Within r²SCAN, marcasite-type FeSe2 (Pnnm) (evaluated at temperature T = 300 K) is found to have a phonon frequency below which 50% of the heat is carried for a grain size of 100 nm of 134 1/cm and a phonon frequency below which 90% of the heat is carried for a grain size of 100 nm of 213 1/cm.
Within r²SCAN, monoclinic La2Ti4O11 (C2/c) (evaluated at temperature T = 300 K) is found to have a phonon frequency below which 50% of the heat is carried for a grain size of 100 nm of 63 1/cm and a phonon frequency below which 90% of the heat is carried for a grain size of 100 nm of 272 1/cm.